Calculated properties

* CsMnI3 [P63/mmc]: r²SCAN+U+rVV10 shifted to the HSE06 gap direct absorption edge (α = 1 μm⁻¹) 4.04 eV, calculated absorption onset relative to the band gap 0.17 eV, direct absorption edge (α = 10 μm⁻¹) 4.31 eV, optical absorption coefficient for vertical transitions at a wavelength of 589 nm 0.00 per μm, ideal solar cell efficiency for a 0.5 μm thick absorber with direct absorption only 0.0 %